Simulation summary

Calculations on Zr3TaN2 [Cmcm] with DFT-r2SCAN yield a formation energy of -1.3 eV per atom.
With DFT-r2SCAN, we obtain for orthorhombic PdIrB [No. 43] a formation energy of -0.3 eV per atom.
Calculations on tetragonal Mg<sub>4</sub>Te<sub>3</sub>Se [No. 115] with r2SCAN+rVV10 yield a formation energy of -1.1 eV per atom.
With r2SCANh, we obtain for monoclinic Al<sub>2</sub>GaP<sub>3</sub> [No. 9] a formation energy of -0.7 eV per atom.